[r2SCAN] BaO12Sc2Se4 in P-1, no. 2: orientationally averaged effective hole mass (harmonic average) = 1.770 mₑ
[rev-vdW-DF2] orthorhombic antimony triselenide in Pnma, no. 62, strained +1.5% in shear between [001] and [010]: orientationally averaged effective hole mass (harmonic average) = 0.440 mₑ, energy relative to the unstrained structure = 0.458 meV/atom, τ_shear = 0.347 GPa
[r2SCAN+rVV10] rhombohedral aluminum carbide, strained +1.12% in shear between [0001] and [11-20]: orientationally averaged effective hole mass (harmonic average) = 0.749 mₑ, energy relative to the unstrained structure = 0.504 meV/atom, τ_shear = 1.283 GPa
[PBEsol] Sc3Al2N5 in I-4m2, on the lattice of Sc3Ga2N5: orientationally averaged effective hole mass (harmonic average) = 1.821 mₑ
[HSE06+D3] As2C2F12N2Te4 in P2_1/c, no. 14 (remark: doubtful): orientationally averaged effective hole mass (harmonic average) = 5.420 mₑ
[PBEsol] HLuOSe in P2_1/m, no. 11 (remark: doubtful): orientationally averaged effective hole mass (harmonic average) = 0.715 mₑ
[r2SCAN] As2BK3 in C2/c, no. 15: orientationally averaged effective hole mass (harmonic average) = 0.995 mₑ
[PBEsol] AgF4Li3Sr4Te4 in I-42m, no. 121 (remark: doubtful): orientationally averaged effective hole mass (harmonic average) = 0.532 mₑ
[PBEsol] OsGa2 intermetallic in Fddd, no. 70: orientationally averaged effective hole mass (harmonic average) = 0.194 mₑ
[vdW-DF-cx] HgSeTe4Zn4 in P1, no. 1: orientationally averaged effective hole mass (harmonic average) = 0.163 mₑ
[r2SCAN+rVV10] O6Si3Sn in R3, no. 146 (remark: doubtful: two programs disagree under rev-vdW-DF2): orientationally averaged effective hole mass (harmonic average) = 0.484 mₑ
[PBEsol] sodium gold telluride (Na3AuTe2) in I4_132, no. 214 (remark: doubtful): orientationally averaged effective hole mass (harmonic average) = 1.965 mₑ